Computed values

Ti3Ag3S8 (space group R-3m), neutral silver-site vacancy (6-fold site), supercell of 28 atoms | PBEsol+DMFT | maximum dynamically screened moment of a d shell in the paramagnetic state: 0.016 Bohr magnetons | largest instantaneous d-shell magnetic moment: 1.447 Bohr magnetons
MnPd5As (space group P4/mmm), Pb substituting for As, 1 in 4 | PBEsol+DMFT | maximum dynamically screened moment of a d shell in the paramagnetic state: 4.236 Bohr magnetons | largest instantaneous d-shell magnetic moment: 4.302 Bohr magnetons
dicobalt boride (Co2B) (space group I4/mcm), (100) surface, 4.9 Å slab | PBEsol+DMFT | maximum dynamically screened moment of a d shell in the paramagnetic state: 1.037 Bohr magnetons | largest instantaneous d-shell magnetic moment: 1.626 Bohr magnetons | m*/m_band: 2.544
CoAl6 (space group P-1) | PBEsol+DMFT | maximum dynamically screened moment of a d shell in the paramagnetic state: 0.105 Bohr magnetons | largest instantaneous d-shell magnetic moment: 1.312 Bohr magnetons | m*/m_band: 1.104
zinc-blende MgSe (space group F-43m), Nb substituting for Mg, 1 in 27 | PBEsol+DMFT | maximum dynamically screened moment of a d shell in the paramagnetic state: 2.725 Bohr magnetons | largest instantaneous d-shell magnetic moment: 2.891 Bohr magnetons
CrRh6Sn (space group P4/mmm) | PBEsol+DMFT | maximum dynamically screened moment of a d shell in the paramagnetic state: 1.158 Bohr magnetons | largest instantaneous d-shell magnetic moment: 2.422 Bohr magnetons
Ti4Co7Ge6 (space group Im-3m), tungsten incorporated on the titanium sublattice, 1 of 8 replaced | PBEsol+DMFT | maximum dynamically screened moment of a d shell in the paramagnetic state: 0.285 Bohr magnetons | largest instantaneous d-shell magnetic moment: 1.620 Bohr magnetons
antiperovskite Ni3InN, cadmium incorporated on the indium sublattice, 1 of 8 replaced | PBEsol+DMFT | maximum dynamically screened moment of a d shell in the paramagnetic state: 0.059 Bohr magnetons | largest instantaneous d-shell magnetic moment: 1.018 Bohr magnetons